Computed values

crystal	functional	remark	result
Rb$_2$O(110) [Fm$\bar{3}$m] on a GaAs(110) [F$\bar{4}$3m] substrate, lattice match 3	r²SCAN+rVV10	-	work of separation 0.924 J/m²; shortest distance across 1.79 Å; interface dipole -2.00 eV
RhTe(10$\bar{1}$0) [P6$_3$/mmc] on a CrB(010) [Cmcm] substrate	r²SCAN+rVV10	-	work of separation 2.23 J/m²; shortest distance across 2.52 Å; contact potential 0.559 eV
Ca$_2$GeO$_4$(010) [Pnma] on a MgMoN$_2$(0001) [P6$_3$/mmc] substrate	r²SCAN+rVV10	-	work of separation 2.13 J/m²; shortest distance across 1.87 Å; interface dipole -1.86 eV
P63/mmc NiAs(10-11) on Pbcn W2C(101), fit 2	r²SCAN+rVV10	-	work of separation 3.69 J/m²; shortest distance across 1.92 Å; contact potential 0.558 eV
Pt$_2$Si(100) [I4/mmm] on a NiMnSb(100) [F$\bar{4}$3m] substrate	r²SCAN+rVV10	-	work of separation 2.87 J/m²; shortest distance across 2.18 Å; contact potential 1.45 eV
V$_3$B$_4$(001) [Immm] on a RbYS$_2$(10$\bar{1}$4) [R$\bar{3}$m] substrate, lattice match 2	r²SCAN+rVV10	this method failed a lab check: work of separation	work of separation 1.37 J/m²
P3121 Te(10-10) on P-1 HfZrO4(110) [baddeleyite (110)]	r²SCAN+rVV10	-	work of separation 0.447 J/m²; shortest distance across 2.70 Å; interface dipole 0.123 eV
C(100) [Fd$\bar{3}$m] on an AgAlO$_2$(11$\bar{2}$0) [P6$_3$/mmc] substrate	r²SCAN+rVV10	-	work of separation 1.84 J/m²; shortest distance across 1.44 Å; interface dipole 1.27 eV
I-42d CdGeAs2(110) on P-421m BaS3(100), fit 2	r²SCAN+rVV10	-	work of separation 0.550 J/m²; shortest distance across 2.30 Å; interface dipole 0.185 eV
TeO$_3$(10$\bar{1}$1) [R$\bar{3}$c] on a HgCdO$_2$(11$\bar{1}$) [C2/m] substrate	r²SCAN+rVV10	-	work of separation 1.07 J/m²; shortest distance across 1.88 Å; interface dipole 0.938 eV
NiAs(10$\bar{1}$0) [P6$_3$/mmc] on a Cu(110) [Fm$\bar{3}$m] substrate, lattice match 2	r²SCAN+rVV10	-	work of separation 2.44 J/m²; shortest distance across 2.33 Å; contact potential 0.557 eV
NbRu(101) [P4/mmm] on a Pd(111) [Fm$\bar{3}$m] substrate, lattice match 2	r²SCAN+rVV10	-	work of separation 4.69 J/m²; shortest distance across 2.48 Å; contact potential -0.748 eV
NaYS$_2$(0001) [R$\bar{3}$m] on a Ba$_2$ZnAs$_2$(010) [Ibam] substrate	r²SCAN+rVV10	-	work of separation 0.651 J/m²; shortest distance across 2.75 Å; interface dipole -1.21 eV
HoHg(110) [Pm$\bar{3}$m] on a Cu(110) [Fm$\bar{3}$m] substrate, lattice match 2	r²SCAN+rVV10	-	work of separation 3.11 J/m²; shortest distance across 2.69 Å; contact potential -0.742 eV
FeNi(100) [P4/mmm] on a Mg$_2$Sn(110) [Fm$\bar{3}$m] substrate, lattice match 2	r²SCAN+rVV10	this method failed a lab check: work of separation	work of separation 2.53 J/m²
WB$_2$(0001) [P6$_3$/mmc] on a Ge$_2$ON$_2$(010) [Cmc2$_1$] substrate	r²SCAN+rVV10	this method failed a lab check: work of separation	work of separation 4.53 J/m²